1. ScPt4Al3 [R-3m], (11-20) surface, 8.6 Å film: PBEsol surface energy 1.59 J/m²
2. tantalum vanadium gallium carbide (TaV3Ga2C2) [P3m1, No. 156], (11-20) face, film thickness 5.9 Å: HSE06 work function 3.75 eV
3. wurtzite ZnO [P63mc], Au substituting for Zn, 1 in 18: LDA net spin moment of the cell 0.927 μB, largest spin moment on one atom 0.296 μB
4. Al7P5As2 [R3m, No. 160], neutral native aluminum interstitial, 56-atom supercell: HSE06 (remark: doubtful) net spin moment of the cell 0.500 μB, largest spin moment on one atom 0.091 μB
5. Y-Zr-Ru compound YZr4Ru5 [P4/mmm, No. 123], (110) face, film thickness 4.6 Å: r2SCAN+SOC work function 3.95 eV
6. orthorhombic perovskite YLaO3: r2SCAN (remark: doubtful: it includes the strain energy of another functional's geometry) energy of formation -3.83 eV per atom
7. Ga2In2AsSb3 (11-20) surface [P3m1, No. 156], film thickness 11.0 Å: PBEsol surface energy 0.33 J/m²
8. Fe-Co-Ni compound Fe6Co5Ni [P-3m1, No. 164]: r2SCAN net moment 2.34 μB per atom
9. In2NAs [P1, No. 1], neutral fluorine interstitial defect, vs. pure elements, 24 atoms/cell: r2SCAN defect formation energy -2.68 eV
10. manganese palladium antimonide (MnPd6Sb) [P4/mmm, No. 123]: PBEsol volume 15.1 Å³ per atom
11. Lu2Te3 [R-3], Sc substituting for Lu (site 2 of 3), 1 in 12: r2SCAN+D3(BJ)-ATM substitution energy 0.29 eV
12. cesium rubidium magnesium bromide (CsRb2MgBr5) [Immm, No. 71], calcium atom occupying a rubidium lattice site, site fraction 1/8: LDA (remark: doubtful: it includes the strain energy of another functional's geometry) substitution energy 1.23 eV